[PBE+D3(BJ)] W2In2PGe (space group Amm2): electronic density of states near the Fermi level (within about 0.2 eV) = 0.485 states/eV per atom
[optB88-vdW] NaCl-type cadmium(II) selenide (remark: doubtful): electronic density of states near the Fermi level (within about 0.2 eV) = 0.185 states/eV per atom
[GGA-PBE] CuIn2 (space group #139): electronic density of states near the Fermi level (within about 0.2 eV) = 0.427 states/eV per atom, Fermi-surface average of v_F = 11.18 10⁵ m/s
[GGA-PBEsol] KNa3Ga6 (space group I4mm), -1.5% biaxial strain in the (001) plane (remark: doubtful: the k-mesh, or the interpolation on it, may be too coarse): electronic density of states near the Fermi level (within about 0.2 eV) = 0.067 states/eV per atom
[GGA-PBE] HfZrN2 (space group #12), uniaxially strained by -3.6% along [010]: electronic density of states near the Fermi level (within about 0.2 eV) = 0.304 states/eV per atom, elastic strain energy = 17.86 meV per atom, applied uniaxial stress (σ > 0 for tension) = -13.70 GPa
[r²SCAN] CsCl-type MgRh (space group #221) (remark: doubtful): electronic density of states near the Fermi level (within about 0.2 eV) = 0.502 states/eV per atom
[LDA] Ti2PdAg (space group Pmm2): electronic density of states near the Fermi level (within about 0.2 eV) = 1.185 states/eV per atom, Fermi-surface average of v_F = 2.519 10⁵ m/s, maximum site-projected spin moment = 0.000 μ_B
[WC] eta-AuSn4 (space group #68) (remark: doubtful): electronic density of states near the Fermi level (within about 0.2 eV) = 0.481 states/eV per atom
[GGA-PBE] RuFeCoSi (space group F-43m) (remark: doubtful): electronic density of states near the Fermi level (within about 0.2 eV) = 0.429 states/eV per atom, spin polarisation near the Fermi level = -20.15 %
[GGA-PBEsol] C15 TiCo2: electronic density of states near the Fermi level (within about 0.2 eV) = 1.372 states/eV per atom
[GGA-PBEsol] A15 Mo3Ga, at 3 gigapascals: electronic density of states near the Fermi level (within about 0.2 eV) = 0.439 states/eV per atom
[LAK] CoAl (cobalt monoaluminide) (space group #166), ε_biax = +2% in the (0001) plane, all other strains zero: electronic density of states near the Fermi level (within about 0.2 eV) = 0.486 states/eV per atom, Fermi-surface average of v_F = 4.644 10⁵ m/s, spin polarisation near the Fermi level = -45.16 %, maximum site-projected spin moment = 1.611 μ_B
[optB88-vdW] BiFeO2S (space group #25): electronic density of states near the Fermi level (within about 0.2 eV) = 0.483 states/eV per atom, spin polarisation near the Fermi level = -19.64 %, maximum site-projected spin moment = 2.842 μ_B
[r²SCAN] WTiGe2 (space group #25), -2.25% [001] uniaxial strain, lateral dimensions fixed: electronic density of states near the Fermi level (within about 0.2 eV) = 0.386 states/eV per atom, Fermi-surface average of v_F = 6.397 10⁵ m/s, elastic strain energy = 6.569 meV per atom, applied uniaxial stress (σ > 0 for tension) = -5.776 GPa
[AM05] MoAg (space group Cmmm), +2.25% shear strain between [010] and [100]: electronic density of states near the Fermi level (within about 0.2 eV) = 0.676 states/eV per atom, Fermi-surface average of v_F = 5.626 10⁵ m/s, elastic strain energy = 3.442 meV per atom, shearing stress (τ) = 3.151 GPa
[PBE+SOC] D023 zirconium trialuminide (space group #139): electronic density of states near the Fermi level (within about 0.2 eV) = 0.272 states/eV per atom
[r²SCAN] Hf3Ti2N5 (space group #12), ε_biax = +1.5% in the (100) plane, all other strains zero: electronic density of states near the Fermi level (within about 0.2 eV) = 0.393 states/eV per atom
[LDA] β-lithium aluminide: electronic density of states near the Fermi level (within about 0.2 eV) = 0.199 states/eV per atom, Fermi-surface average of v_F = 5.356 10⁵ m/s
[optB88-vdW] ZrTiN2 (space group #123), uniaxially strained by +1% along [001]: electronic density of states near the Fermi level (within about 0.2 eV) = 0.450 states/eV per atom, elastic strain energy = 1.525 meV per atom, applied uniaxial stress (σ > 0 for tension) = 4.430 GPa
[r²SCAN] CuCd (space group #221), +1% biaxial strain parallel to (001): electronic density of states near the Fermi level (within about 0.2 eV) = 0.249 states/eV per atom, Fermi-surface average of v_F = 14.55 10⁵ m/s, average in-plane stress (tensile positive) = 0.659 GPa
[GGA-PBEsol] Ni3Ag3Sn2 (space group #6), ε_biax = +3.6% in the (001) plane, all other strains zero: electronic density of states near the Fermi level (within about 0.2 eV) = 0.539 states/eV per atom
[GGA-PBE] YN (yttrium mononitride) (space group #225), at the lattice parameters of ScN (remark: doubtful): electronic density of states near the Fermi level (within about 0.2 eV) = 0.041 states/eV per atom
[LDA] Sn2PbSi (space group #156), at the lattice parameters of Sn2GeSi: electronic density of states near the Fermi level (within about 0.2 eV) = 0.170 states/eV per atom
[GGA-PBEsol] InNb2AsS4 (space group P-3m1) (remark: doubtful): electronic density of states near the Fermi level (within about 0.2 eV) = 0.381 states/eV per atom